Computed values

crystal; symmetry; functional; electronic DOS in a window of about ±0.4 eV centered on the Fermi energy [states/eV per atom]
Y6Ir3CoNi2Zn3; Imm2; TASK; 0.557